Computed values

Compound; System; Theory; Remark; Result
a-HfO2 with 6.7 F/nm²; "HfCl4 adsorbed on a full inhibitor layer of aniline (bound by aniline → aniline*; 3.3 per nm²), less one molecule per cell,, A = 1.19 nm² per cell"; rev-vdW-DF2//r²SCAN+rVV10; "not checked against measurements; includes a rearrangement of the surface; it binds more strongly between the inhibitors; one patch of a glass that a learned potential made; the slab has a lower form"; molecular adsorption energy (negative if bound) -1.02 eV
pristine TiN(100); tetrakis(tert-butoxo)hafnium adsorbed, 1.78 nm² slab cell, gas phase at 10 Pa; transition-state theory on optB88-vdW//r²SCAN+rVV10; not checked against measurements; common logarithm of the fraction of sites occupied by the intact molecule at equilibrium at 250 °C, disregarding reactions 0.0